Cl–Si(100)(2×1) with one Si–Cl bond per dimer atom, C atom (in C2H6In; bonded to 3 H and In; one of 2 alike) of reacted InMe3 (split into C2H6ClIn (with Cl from the slab, with no bond to the surface) and CH3 (on Si)), surface coverage 0.85 nm⁻² | HSE06 ΔSCF on r2SCAN+rVV10 geometries (remark: not checked against measurements; other products may be lower) | core-level C 1s binding-energy shift (relative to C bonded to 3 H and In in gaseous InMe3): -0.21 eV
Ru(0001), with a quarter layer of O in hcp hollows (2×2), C atom (in C5CrO5; bonded to O and Cr; one of 3 alike) of reacted Cr(CO)6 (split into C5CrO5 (on Ru) and CO (on Ru)), coverage 0.99 per nm² | PBEsol ΔSCF on r2SCAN+rVV10 geometries (remark: not checked against measurements; other products may be lower) | core-level C 1s binding-energy shift (relative to C bonded to O and Cr in gaseous Cr(CO)6, after adding the adsorbate-free surface's work function): -2.42 eV
non-crystalline SiO2 carrying 4.1 OH per nm² of surface, C atom (in C4H11O2Si; bonded to 2 H, C and Si) of the adsorbed product of the step O-Si(nPr)(OMe)2* + H2O → O-Si(nPr)(OH)(OMe)* + MeOH (earlier: Si(nPr)(OMe)3 binds at O-H and loses OMe as MeOH), surface coverage 0.69 nm⁻² | r2SCAN ΔSCF on r2SCAN+rVV10 geometries (remark: not checked against measurements; one small patch, and a learned potential made the glass; the surface is metastable, as it has a lower form; the product may have lower forms) | core-level C 1s binding-energy shift (relative to C bonded to 2 H, C and Si in gaseous Si(nPr)(OMe)3): -0.15 eV | initial-state part of the C 1s shift (relative to C bonded to 2 H, C and Si in gaseous Si(nPr)(OMe)3): 0.38 eV | final-state (screening) part of the C 1s shift (relative to C bonded to 2 H, C and Si in gaseous Si(nPr)(OMe)3): -0.53 eV
hydroxylated m-HfO2(-111) with terminal and bridging OH coverages of 2.3 and 2.3 nm⁻², C atom (bonded to H, C and N; 2.6 Å above the adsorbate-free surface's top heavy atom) of intact adsorbed imidazole, surface coverage 0.76 nm⁻² | PBEsol ΔSCF on r2SCAN+rVV10 geometries (remark: not checked against measurements) | core-level C 1s binding-energy shift (relative to C bonded to H, C and N in gaseous imidazole, 1.37 and 1.37 Å from its heavy neighbours): 0.31 eV
Mo(110) with one threefold-site O atom per two top-layer Mo atoms (2×1 periodicity), C atom (bonded to 3 H and C; 2.5 Å above the adsorbate-free surface's top heavy atom; one of 2 alike) of intact adsorbed AlEt3, surface coverage 0.89 nm⁻² | RPBE ΔSCF on r2SCAN+rVV10 geometries (remark: not checked against measurements; at best metastable, as a reacted form is lower) | core-level C 1s binding-energy shift (relative to C bonded to 3 H and C in gaseous AlEt3, after adding the adsorbate-free surface's work function): -1.11 eV
sapphire (Al2O3), complex of H at an interstitial site and a C atom occupying an O lattice site (H_i–C_O), charge -1, atom: C with 1 H at 1.08 Å and 4 Al at 1.88 to 1.97 Å, part of the defect | PBEsol ΔSCF on r2SCAN geometries (remark: such values missed their lab check; less sure, as charge may have moved towards the hole) | core-level C 1s binding-energy shift (relative to C on Al's site at charge +1): -11.14 eV
bare W(110), C atom (bonded to 3 H and Si; one of 5 alike) of intact adsorbed SiMe3(NHSiMe3), coverage 0.88 per nm² | PBEsol ΔSCF on r2SCAN+rVV10 geometries (remark: not checked against measurements; at best metastable, as a reacted form is lower; the hole is probably overscreened in this small cell; a charge-transfer final state, so the main line may lie higher) | core-level C 1s binding-energy shift (relative to C bonded to 3 H and Si in gaseous SiMe3(NHSiMe3), after adding the adsorbate-free surface's work function): 0.26 eV